Computed values

Compound	Space group	Case	Method	Remark	Ionisation energy [eV]
CuAsF5	C2/c	sheet, 2 layers	DFT (LDA)	not the ground state; doubtful: the k-points may have missed a band edge, or a crossing of bands	8.2
KNa₂P	No. 59	(010) slab, 6.4 Å thin film	DFT-PBEsol	-	2.7
In₄P₃As	No. 156	(11-20) slab, 4.2 Å thin film	HISS	-	6.2
PbTe	-	(11-20) film, about 11 Å thick, with Hg for the outermost Pb	optB86b-vdW	-	5.0
rhombohedral BaBiO3	R-3	(11-20) surface, 12.4 Å film	DFT (r2SCAN)	-	5.0
BeCd₃Te₄	No. 121	(100) slab, 6.3 Å thin film	WC	-	5.1
Mg2CdTe3	Cc	(010) surface, 13.7 Å film	hybrid DFT (HSE06)	-	6.2
HfZrSSe₃	No. 8	atomically thin sheet, 2-layer	r2SCAN+D3(BJ)	doubtful	6.1
Ra₂SrPtO₆	No. 225	(110) slab, 6.1 Å thin film	hybrid DFT (HSE06)	-	4.5
InAsS₃	-	neutral point defect Vac_S (next to 1 As and 2 In) in a sheet, supercell size: 20 atoms	PBEsol+D3(BJ)	doubtful	5.5
MgCuAs	No. 156	(11-20) slab, 4.1 Å thin film	DFT (LDA)	-	4.9
Ga₃BN₂P₂	No. 156	(11-20) slab, 8.3 Å thin film	DFT-PBEsol	-	5.0
Ca₂PbBr₆	-	neutral point defect Vac_Br (next to 1 Ca and 2 Pb) in a sheet, supercell size: 27 atoms	DFT (r2SCAN)	doubtful	5.1
LaAuO	No. 166	(11-20) slab, 4.1 Å thin film	SCAN+rVV10	-	4.3
KCO₂H	No. 63	(100) slab, 8.8 Å thin film	HISS	-	8.7
MgBe₂Te₃	No. 9	(010) slab, 12.6 Å thin film	hybrid DFT (HSE06)	-	5.8
KNaZnSe₂	-	(001)-cut slab, thickness ≈ 8 Å, indices referred to the ordered cell, Te substituted for the outermost Se	DFT-PBEsol	-	4.8
Pt₄SSe₄Te₃	No. 6	atomically thin sheet, 1-layer	BEEF-vdW	doubtful	5.3
Mn₂CuAs₂O₈	No. 2	(001) slab, 18.5 Å thin film	DFT (r2SCAN)	-	5.8
Ca3CrN3	Cmcm	(001) surface, 5.0 Å film	DFT (LDA)	-	2.2
InGeS₃	-	atomically thin sheet	HISS	-	7.2
K₃BiO₄	No. 2	(010) slab, 12.3 Å thin film	DFT (LDA)	-	5.1
high-temperature La₂WO₆	-	(010) slab, 8.8 Å thin film	DFT-PBEsol	-	6.5
WSTe	-	atomically thin sheet	MS0	-	5.1
OsTe2	-	(010) film, about 13 Å thick, with Se for the outermost Te	optB88-vdW	-	5.0
KAuCl₂	No. 12	(100) slab, 12.2 Å thin film	hybrid DFT (HSE06)	-	7.2
InGaSb₂	No. 122	(110) slab, 6.7 Å thin film	DFT (r2SCAN)	-	4.8
LiSnBr₃	No. 161	(11-20) slab, 3.6 Å thin film	hybrid DFT (HSE06)	-	7.0
SrNiF₄	-	(010)-cut slab, thickness: approx. 7 Å, indexing: ordered cell	hybrid DFT (HSE06)	not the ground state	8.2
Pt₂Se₃Te	No. 12	atomically thin sheet, 2-layer	hybrid DFT (HSE06)	doubtful: this k-mesh is coarse for a metal	5.0
SrGe₂As₂	-	neutral point defect Vac_Sr in a sheet, supercell size: 35 atoms	HSEsol	-	5.0
PdSeI₂	No. 2	(100) slab, 12.3 Å thin film	DFT (r2SCAN)	-	5.6